Simulation summary

compound & functional & remark & result \\
\hline
cubic TaC(100) on top of cubic V3Ge(100) & r²SCAN+rVV10 & - & work of separation W_sep 3.05 J/m²; shortest interfacial contact distance 1.94 Å; contact potential difference V_CPD -0.0314 eV \\
Zn(0001) on SrHfO3(001) (orthorhombic perovskite structure) & r²SCAN+rVV10 & this method failed a lab check: a work of adhesion's change between two substrates & work of separation W_sep 0.850 J/m²; interfacial work of adhesion (bounded above by 2γ of the metal) 0.851 J/m²; contact angle θ 61.7 ° \\
tetragonal Mn2Au(001) on top of cubic Nb3Pt(100) & r²SCAN+rVV10 & - & work of separation W_sep 3.55 J/m²; shortest interfacial contact distance 2.44 Å; contact potential difference V_CPD -0.520 eV \\
orthorhombic W2C(010) on top of β′-TaRu(101), coincidence cell 2 & r²SCAN+rVV10 & - & work of separation W_sep 5.00 J/m²; shortest interfacial contact distance 2.11 Å \\
Fm-3m NbN(100) on P21/c Ba2TiO4(001) & r²SCAN+rVV10 & this method failed a lab check: work of separation & work of separation W_sep 0.849 J/m² \\
wurtzite-stannite Cu2ZnSiS4(010) on top of PbFCl-type BaHCl(001) & r²SCAN+rVV10 & - & work of separation W_sep 0.282 J/m²; shortest interfacial contact distance 2.45 Å; potential step due to the interface dipole 0.138 eV \\
orthorhombic Zn2SnO4(100) [spinel (110)] on top of TiO2(110) (P42/mnm), coincidence cell 2 & r²SCAN+rVV10 & - & work of separation W_sep 1.37 J/m²; shortest interfacial contact distance 1.79 Å; potential step due to the interface dipole -0.221 eV \\
R-3c Cr2O3(01-12) on Fm-3m MgS(100) & r²SCAN+rVV10 & - & work of separation W_sep 2.14 J/m²; shortest interfacial contact distance 2.03 Å; potential step due to the interface dipole 0.347 eV \\
I4/mmm Ba2ZrS4(001) on F-43m AlP(110), fit 2 & r²SCAN+rVV10 & - & work of separation W_sep 0.614 J/m²; shortest interfacial contact distance 2.14 Å; potential step due to the interface dipole -1.63 eV \\
face-centered cubic Ag(111) on top of orthorhombic La3TaO7(110) & r²SCAN+rVV10 & this method failed a lab check: work of separation & work of separation W_sep 0.711 J/m² \\
tetragonal CdSnP2(110) on top of tetragonal BaTiO3(100), coincidence cell 4 & r²SCAN+rVV10 & - & work of separation W_sep 0.731 J/m²; shortest interfacial contact distance 2.10 Å; potential step due to the interface dipole 0.384 eV \\
Fm-3m Rh(100) on Pm-3m LaPd3(100), fit 2 & r²SCAN+rVV10 & - & work of separation W_sep 3.92 J/m²; shortest interfacial contact distance 2.56 Å; contact potential difference V_CPD 0.293 eV \\
pyrite-type PdAs2(110) on top of rhombohedral NaInSe2(10-14) & r²SCAN+rVV10 & this method failed a lab check: work of separation & work of separation W_sep 0.586 J/m² \\
tetragonal CdZnTe2(100) [zincblende (110)] on top of orthorhombic LaGaO3(001) & r²SCAN+rVV10 & - & work of separation W_sep 0.740 J/m²; shortest interfacial contact distance 1.95 Å; potential step due to the interface dipole 0.607 eV \\
Pt(111) deposited on In2O3(110) (bixbyite structure) & r²SCAN+rVV10 & this method failed a lab check: a work of adhesion's change between two substrates & work of separation W_sep 1.75 J/m²; interfacial work of adhesion (bounded above by 2γ of the metal) 1.75 J/m²; contact angle θ 99.7 ° \\
P4/nmm NdSF(001) on P4/nmm WO3(001) & r²SCAN+rVV10 & - & work of separation W_sep 0.496 J/m²; shortest interfacial contact distance 2.51 Å; potential step due to the interface dipole 0.563 eV \\